DFT results

Al₈CoRu₇ (space group No. 65), neutral Co on the Ru site (site 1 of 4), simulation box of 32 atoms / AM05 / density of states N(E) averaged over approximately EF ± 0.4 eV 0.759 states/eV per atom
SnSTe (space group I41md) / PBEsol+D3(BJ) / density of states N(E) averaged over approximately EF ± 0.4 eV 0.371 states/eV per atom
ordered ZnS₀.₂₅Se₀.₇₅ (space group No. 38), substitutional B on the Zn site (next to 4 Se), substituted fraction x = 1/16 / r2SCAN meta-GGA / a 3.916 Å / cell length b 7.965 Å / unit cell dimension c 11.03 Å / mean distance between the dopant and its 4 nearest neighbours 2.126 Å / ΔV_atom/V_atom -1.883 %
Cu₂F₂H₃KO₈P₂ (space group No. 12), neutral H-site vacancy (1-fold site), 36 atoms per supercell, pure elements as reference / SevenNet-l3i5 (machine-learned potential) / defect formation energy 1.5 eV
BaF₄Mn (010) surface (space group No. 36), 7.5 Å slab / HSE06 hybrid DFT (remark: not the ground state) / theoretical energy band gap 4.5 eV
Ag4CuIn3 (space group P3m1), (11-20) surface, 4.6 Å film / r2SCAN meta-GGA / vacuum work function 4.4 eV
Ag₂CoSc₆ (space group No. 38), neutral Sc-site vacancy (site 4 of 4), simulation box of 27 atoms / r2SCAN meta-GGA / density of states N(E) averaged over approximately EF ± 0.4 eV 1.210 states/eV per atom
IrMgZn₂ (space group No. 139), substitutional Rh on the Ir site, substituted fraction x = 1/9 / r2SCAN meta-GGA / energy of substitution -0.3 eV
Ta2VW3 (space group P4/mmm), neutral W vacancy (14-fold site), 24-atom cell, from the pure elements / r2SCAN+rVV10 (remark: doubtful) / defect formation energy 3.7 eV
tetragonal Na3SbS4 (space group P-421c) / HSE06 hybrid DFT / a 7.173 Å / unit cell dimension c 7.357 Å [lab value: a = 7.145, c = 7.277 Å (tetragonal)]
Rh8Cu (space group I4/mmm), (110) surface, 16.9 Å film / DFT (PBEsol) / vacuum work function 5.3 eV
ScAg2Zn (space group P4mm), (110) surface, 4.7 Å film / HSE06 hybrid DFT (remark: doubtful: it includes the strain energy of another functional's geometry) / surface formation energy 1.0 J/m2